| Crystal | Space group | Theory | Remark | Result |
|---|---|---|---|---|
| Bi<sub>2</sub>NiMnO<sub>6</sub> (bismuth nickel manganese oxide) | C2/c | Boltzmann equation in r²SCAN+U | without scattering by spins | κ<sub>L</sub>,max/κ<sub>L</sub>,min at 300 K from the r²SCAN+U phonon BTE 1.08; smallest principal value of the lattice thermal conductivity tensor at 300 K from the Boltzmann transport equation with r²SCAN+U 2.45 W/m-K; average lattice thermal conductivity at 300 K from the Boltzmann transport equation with r2SCAN+U 2.52 W/m-K; κ<sub>l</sub>,avg at T = 300 K and grain size d = 50 nm from r²SCAN+U 1.7 W/m-K |
| LiMoS<sub>2</sub> | P-1 | r2SCAN | - | theoretical density 4.50 g/cm³; decomposition energy ΔE<sub>d</sub> (compound minus competing phases) 12 meV/atom; E<sub>coh</sub> 4.42 eV per atom |